DFT results

GeSi5 in Pmma, under 1.5 GPa by GFN1-xTB (tight binding) -> volume 22.0 Å³ per atom